HfV₂MoO₁₀ in No. 31 by PBEsol -> calculated largest energy gap near the Fermi level 2.019 eV, calculated energy separation between the highest filled and lowest empty states 2.019 eV
rhombohedral potassium niobium oxide in No. 160 by mBEEF -> calculated largest energy gap near the Fermi level 2.614 eV, calculated energy separation between the highest filled and lowest empty states 2.614 eV
NbAs2 in C2/m, Zn substituting for As (8-fold site), 1 in 24 by MACE-MPA-0 (machine-learned potential) -> substitution energy E_sub 1.7 eV
Ti₆CSb₂ in No. 225, (111) facet, 19.1 Å thick layer by HSE06 -> workfunction 4.1 eV
ZrRh₅Al₄, film with its surfaces parallel to the (101) planes, ~9 Å thick, indexed on the ordered crystal's axes by HSEsol -> DOS near EF (about ±0.2 eV) 0.300 states/eV per atom
Mn2FeCo7 in P1 by PBEsol -> DOS near EF (about ±0.4 eV) 1.343 states/eV per atom, spin polarisation in the vicinity of the Fermi level -27.82 %, largest local magnetic moment (spin contribution) 2.571 μB, MnFe₄–MnCo₄ mixing energy (C2/m endmembers as reference) -7.169 meV/atom
Zr₂Ta₂WC₅ in No. 12, neutral interstitial H atom, 30-atom supercell, referenced to the pure elements by vdW-DF3-opt1 (remark: doubtful: it includes the strain energy of another functional's geometry) -> defect formation enthalpy ΔHf 1.4 eV
VCo₂Si₃ in No. 160, (112̄0) facet, 5.6 Å thick layer by HSE06 -> workfunction 4.6 eV
NbRh in No. 51, (110) facet, 6.5 Å thick layer by HSEsol (remark: doubtful: it includes the strain energy of another functional's geometry) -> surface energy γ 2.9 J/m^2
W₄Sn₂Te₇SSe₄ in No. 1 by MACE-MPA-0 (machine-learned potential) (remark: doubtful: it includes the strain energy of another functional's geometry) -> formation energy from the elements -0.2 eV atom⁻¹
KBH4 in P42/nmc by PBEsol+D3(BJ) (remark: doubtful: it includes the strain energy of another functional's geometry) -> formation energy from the elements -0.5 eV atom⁻¹ [measured: KBH4 (Fm-3m): formation enthalpy = -227.4 kJ/mol, or -0.3928 eV/atom (298 K)]
Mo₂SSe₂Te in No. 187, neutral Mo-site vacancy (next to 3 Se and 3 Te), 36-atom supercell, referenced to the pure elements by r²SCAN (remark: doubtful: it includes the strain energy of another functional's geometry) -> defect formation enthalpy ΔHf 4.0 eV
NbTe₄ (niobium tetratelluride) in No. 15, Pb replacing Nb, on 1 of 6 sublattice sites by SevenNet-l3i5 (machine-learned potential) -> substitution energy E_sub 1.4 eV
Ag₂Al₃ in No. 166, (0001) facet, 10.8 Å thick layer by PBEsol -> workfunction 4.4 eV
RuPtP in No. 216, (110) facet, 15.7 Å thick layer by rMGGAC -> workfunction 4.7 eV
Mn₂Zn₅ in No. 15, (100) facet, 11.7 Å thick layer by r²SCAN (remark: not the ground state) -> average nearest-neighbor distance 2.590 Å, film thickness measured between the outermost atomic centers 10.75 Å, shortest interatomic contact 2.526 Å
Ti₂Rh in No. 139, (001) facet, 9.7 Å thick layer by r²SCAN -> average nearest-neighbor distance 2.626 Å, film thickness measured between the outermost atomic centers 7.905 Å, shortest interatomic contact 2.573 Å
Li2HCl in R-3m, (11-20) surface, 5.0 Å film by r²SCAN (remark: doubtful) -> shortest interatomic contact 2.006 Å
ZrTiPdIn in No. 99 by PET-MAD-S 1.6 (machine-learned potential) -> mean atomic volume 19 Å^3/atom
Zr₂TaS₆ in No. 12 by r2SCAN+D3(BJ) -> calculated energy gap 0.0 eV
ScCoCuIn in No. 216 by MACE-MPA-0 (machine-learned potential) -> polycrystalline shear modulus in the Voigt-Reuss-Hill approximation 42.10 GPa, Young's modulus (Voigt–Reuss–Hill average) 111.7 GPa, elastic stiffness c11 139.4 GPa, elastic stiffness c12 91.07 GPa, elastic stiffness c44 61.01 GPa, polycrystalline Poisson's ratio ν (Hill average) 0.326
Sn₄Ge₃ in No. 1, neutral interstitial Li atom, 28-atom supercell by r2SCAN+D3(BJ) -> DOS near EF (about ±0.4 eV) 0.129 states/eV per atom
Ga4P2AsSb in Pm, Si substituting for As, 1 in 4 by PBEsol (remark: doubtful) -> substitution energy E_sub 0.9 eV
K2Pb2AsSb in P3m1 by HISS -> calculated lowest direct bandgap 0.890 eV, hole effective mass mh* harmonically averaged over directions 0.376 mₑ